First-principles data

CaBeSbH (P3m1)
functional: PBEsol
lowest optical phonon frequency at Γ (imaginary shown as negative): 156.4 cm⁻¹
average high-frequency dielectric constant: 10.62
directionally averaged long-wavelength refractive index: 3.258
signed birefringence (n_ε − n_ω): -0.316

ordered Ga1.5Al0.5PN (Pmm2)
functional: PET-OMat-S (machine-learned potential)
Voigt–Reuss–Hill shear modulus: 70.05 GPa
polycrystalline Young's modulus (Hill): 172.6 GPa
maximum zone-centre phonon frequency ω_max of the modelled cell: 568.5 cm⁻¹
mixing enthalpy with respect to Pmm2 Ga3AlN4 and Pmm2 Ga3AlP4: 231.3 meV per atom
VRH Poisson's ratio: 0.232
theoretical Vickers hardness (H_v, empirical model): 10.58 GPa

MgBe2Se3 (Cc)
functional: r2SCAN
bulk modulus K: 68 GPa

Ru2RhPt (P2/m)
functional: r2SCAN
cell parameter a: 4.676 Å
lattice constant b: 2.700 Å
lattice constant c: 4.697 Å
ρ_calc: 14.85 g/cm³
average nearest-neighbour interatomic distance: 2.700 Å
conventional unit cell angle β: 109.4 degrees

MoNi2 (Fd-3m)
functional: HSE06
VRH Poisson's ratio: 0.264
polycrystalline P-wave velocity: 6.826 km/s
transverse elastic wave velocity in the polycrystal: 3.863 km/s
elastic Debye temperature θ_D: 561.1 K

SrAuO2 (C2/m)
functional: PBEsol
ε(0): 15

Ti4RuPd (P4/mmm), -1% biaxial strain in the (001) plane
functional: HSE06
remark: doubtful: the average over energy may be far from the value at the Fermi level itself, and can even change the other way
near-Fermi-level density of states (DOS, window half-width ≈ 0.2 eV): 0.531 states/eV per atom

Hf3TiCN3 (P3m1)
functional: v2-sregTM
near-Fermi-level density of states (DOS, window half-width ≈ 0.2 eV): 0.271 states/eV per atom

3R-WS2 (R3m)
functional: LDA
computed energy gap: 0.8 eV
experiment: optical gap = 2.07 eV (3R)

ordered Si0.5Ge0.5 (P4322)
functional: PBEsol on HSE06 bands + SOC
hole mobility μ_h at 300 K (averaged over directions): 1495 cm2/V·s
hole mobility perpendicular to the c axis at 300 K: 1381 cm2/V·s
μ_h (∥ c, 300 K): 1722 cm2/V·s
longitudinal hole mobility μ_h (along the stress, T = 300 K): 1722 cm2/V·s
mean hole mobility transverse to the applied stress at 300 K: 1381 cm2/V·s

Sr2CaAl (P4mm)
functional: HSE06
elastic Debye temperature θ_D: 220.7 K

Sb4S5 (P21)
functional: N12-SX
computed energy gap: 2.1 eV

CsTlCu2Br2Cl2 (C2)
functional: r2SCAN
E_form: -1.1 eV per atom

NaTlInNbTe4 (I222)
functional: PBEsol
remark: doubtful
average high-frequency dielectric constant: 13.03
directionally averaged long-wavelength refractive index: 3.609

ordered Sn0.5Si2.5N4 (Pm)
functional: MVS
electron band mass: 0.51 m_0

AgSn2Sb (R-3m)
functional: PET-OMat-S (machine-learned potential)
E_form: 0.1 eV per atom

WGa2 (R-3m)
functional: PBEsol
E_form: 0.5 eV per atom

Sn3GeS2Se6 (P3m1)
functional: optB88-vdW
remark: doubtful: the gap is so narrow that the bands may be crossed or inverted
computed energy gap: 0.1 eV

Hf2ZrSe4S2 (Cm)
functional: PBEsol
E_form: -1.3 eV per atom

TaRu2Al3 (P4mm)
functional: MACE-MPA-0 (machine-learned potential)
C44: 111.5 GPa
VRH Poisson's ratio: 0.281
polycrystalline P-wave velocity: 6.074 km/s
transverse elastic wave velocity in the polycrystal: 3.350 km/s
elastic Debye temperature θ_D: 454.3 K

Mg2ZnO3 (Cc)
functional: r2SCAN+D4
average high-frequency dielectric constant: 3.213
directionally averaged long-wavelength refractive index: 1.793

SrZrF6 (Cmme), fixed BaZrF6 cell
functional: r2SCAN
lowest optical phonon frequency at Γ (imaginary shown as negative): 69.43 cm⁻¹
average high-frequency dielectric constant: 2.326
directionally averaged long-wavelength refractive index: 1.525

MnIr3 (Pm-3m)
functional: rMS-RPBEl
atomic volume: 14 Å³/atom

MgZn5O6 (P-3m1), under uniaxial strain of +0.5% in the [0001] direction
functional: r2SCAN
average transverse strain: -0.133 %

Fe5Ni (P4/mmm), under uniaxial strain of -3% in the [001] direction
functional: LDA+SOC
remark: not the ground state
near-Fermi-level density of states (DOS, window half-width ≈ 0.2 eV): 1.200 states/eV per atom
maximum site-projected spin moment: 2.373 μB
largest orbital moment magnitude on any atom: 0.070 μB

VMnIrNi (Pmmm), under uniaxial strain of -2% in the [100] direction
functional: r2SCAN+rVV10
remark: doubtful
atomic volume: 13 Å³/atom

H4FeO2Br2 (C2/m)
functional: PBEsol+U
computed energy gap: 2.4 eV

GaSBr (Pmn21)
functional: LDA
computed energy gap: 2.0 eV

Al2PSb (R3m), at 4 GPa
functional: r2SCAN
atomic volume: 24 Å³/atom

TiAl2Si (Cmcm), on the lattice of ZrAl2Si
functional: PBEsol+DMFT
computed energy gap: 0.0 eV

InGa2BP4 (R3m), +1% biaxial strain parallel to (0001)
functional: PBEsol
remark: doubtful: the gap is so narrow that the bands may be crossed or inverted
computed lowest direct band-gap energy E_dir: 0.082 eV

Sc6TaSbO2 (Fm-3m)
functional: PBEsol
lowest optical phonon frequency at Γ (imaginary shown as negative): 75.73 cm⁻¹